DFT results

When InAlBN3 (Cm) is calculated with PBEsol, the V/N is 10.1 Å³/atom.

We ran PET-OMAD-S (machine-learned potential) on Co2Al5 (P63/mmc) (+3% (0001) biaxial strain, out-of-plane dimension fixed) and found that its elastic strain energy is 21.63 meV/atom and its average of the two in-plane principal stresses (tension taken as positive) is 7.947 GPa.

We ran PBEsol on Li2NbVF6 (R3) (remark: doubtful) and found that its V/N is 10.2 Å³/atom.

We ran PBE+U on Pb2HfTiO6 (Pmm2) (remark: doubtful) and found that its orientationally averaged effective hole mass (harmonic average) is 0.573 mₑ.